Simulation summary

We ran r²SCAN on Ga₂Cu₄Y₃ (C2/m, #12) and found that its density of states at the Fermi level is 0.66 per eV per atom.

We ran r²SCAN on In₆Pd₃Ba₂ (P6̄2m, #189) and found that its density of states at the Fermi level is 0.45 per eV per atom.

We ran r²SCAN on Ba₂Au₆SiBi (R3̄m, #166) and found that its density of states at the Fermi level is 0.25 per eV per atom.

We ran r2SCAN+U on MnSb₂O₆ (C2/m, #12) and found that its density of states at the Fermi level is 0.12 per eV per atom.